Calculations on a sheet of WSTe with Stillinger-Weber (force field) yield an average two-dimensional elastic modulus E_2D of 93.42 N/m. Calculations on an isolated sheet of RbF with CHGNet 0.3.0 (machine-learned potential) yield an average two-dimensional elastic modulus E_2D of 21.51 N/m. With LDA, we obtain for an isolated sheet of InSe an average two-dimensional elastic modulus E_2D of 54.03 N/m. With PET-MAD-S 1.6+D3(BJ) (machine-learned potential), we obtain for an isolated sheet of Ga2ZnSe4 an average two-dimensional elastic modulus E_2D of 96.06 N/m. With PET-OMat-S (machine-learned potential), we obtain for a sheet of SnSTe an average two-dimensional elastic modulus E_2D of 17.09 N/m. With LDA, we obtain for an isolated sheet of GaInSe2 an average two-dimensional elastic modulus E_2D of 62.65 N/m. With GFN1-xTB (tight binding), we obtain for an isolated sheet of GaN an average two-dimensional elastic modulus E_2D of 59.51 N/m. Calculations on an isolated sheet of WSeS with r2SCAN+SOC yield an average two-dimensional elastic modulus E_2D of 135.6 N/m. Calculations on an isolated sheet of Al2MgS4 with SevenNet-l3i5 (machine-learned potential) yield an average two-dimensional elastic modulus E_2D of 97.92 N/m. With PET-OMat-S (machine-learned potential), we obtain for an isolated sheet of Sb2Te3 an average two-dimensional elastic modulus E_2D of 43.16 N/m. Calculations on an isolated sheet of PbI2 with vdW-DF-cx yield an average two-dimensional elastic modulus E_2D of 14.50 N/m. Calculations on an isolated sheet of PbCl2 with GGA-PBEsol yield an average two-dimensional elastic modulus E_2D of 15.59 N/m. Calculations on an isolated sheet of SnSe2 with RPBE yield an average two-dimensional elastic modulus E_2D of 54.42 N/m. Calculations on a sheet of BiInSeTe2 with GGA-PBE yield an average two-dimensional elastic modulus E_2D of 50.78 N/m. Calculations on an isolated sheet of SnSe with GGA-PBE yield an average two-dimensional elastic modulus E_2D of 28.03 N/m. With LDA, we obtain for an isolated sheet of WTe2 an average two-dimensional elastic modulus E_2D of 99.49 N/m.